First-principles data

Task: estimate the DFT (PBEsol) result for MgGa2GeN4 (space group I-4) (+1.5% biaxial strain in the (110) plane).
Answer: E(ε) − E(0) 5.965 meV atom⁻¹ and mean in-plane stress σ∥ (positive = tensile) 5.448 GPa

Q: What does DFT-LDA give for ordered Hf0.5Zr0.5Cl4 (space group P2) ((100)-plane biaxial strain: -1%)?
A: The volume is 23.9 Å^3/atom.